Computed values

| crystal | space group | system | theory | remark | result |
|---|---|---|---|---|---|
| one Si atom on free-standing monolayer h-BN with a four-atom hole (one N and its three neighbours) whose 6 rim atoms each carry one H | - | - | rev-vdW-DF2 on r²SCAN+rVV10 geometries | barely checked against measurements | adsorption energy at the most favorable site (isolated-atom reference, positive if exothermic) 0.92 eV; energy of the deepest site relative to adsorption on the pristine sheet -0.15 eV |
| Rh | #225 | interstitial O paired with F sitting off-centre in the Rh vacancy, 108 atoms in the defect-free supercell | r2SCAN meta-GGA | not checked against measurements; may include binding to the vacancy beside F; the interaction reaches far, so further shells and periodic images may matter | binding energy of the lowest-energy configuration found (positive = attractive) 1.224 eV |
| Ni1 Si1 | #62 | Pt_Ni-H_i pair, isostructural with MnP, 96 atomic sites per supercell | r2SCAN meta-GGA | not checked against measurements | binding energy of the lowest-energy configuration found (positive = attractive) 0.026 eV |
| Ru | #194 | defect pair of silicon and off-center fluorine, each replacing one ruthenium atom,, cell with 96 lattice sites, actual separation 3.23 Å, nominal site separation 2.65 Å, no bridging host atom, F 3-fold coordinated to Ru | r2SCAN meta-GGA | this method missed its lab check on indium's pairs in Cu and Ag; may include binding to the vacancy beside F; the interaction reaches far, so further shells and periodic images may matter | Eb (positive if bound) 0.329 eV |
| Cu | Fm-3m | Mn-F pair (Mn on Cu's site and F on Cu's site), 108-site supercell, 2.01 Å apart, on lattice sites 2.53 Å apart, sharing 4 host neighbours | r2SCAN meta-GGA | this method missed its lab check on indium's pairs in Cu and Ag | Eb (positive if bound) 0.316 eV |
| Al | #225 | interstitial O paired with F sitting off-centre in the Al vacancy, supercell of 108 sites, pair distance 2.66 Å, 1 shared host neighbour, F with 3 and O with 4 neighbouring Al | PBEsol on rescaled r²SCAN geometries | not checked against measurements; may include binding to the vacancy beside F; the interaction reaches far, so further shells and periodic images may matter | Eb (positive if bound) 0.208 eV |
| Mo | Im-3m | Cl-S pair (Cl on Mo's site and S on Mo's site), 108-site supercell, 2.84 Å apart, on lattice sites 2.73 Å apart, sharing no host neighbours | r2SCAN meta-GGA | this method missed its lab check on indium's pairs in Cu and Ag | Eb (positive if bound) 0.960 eV |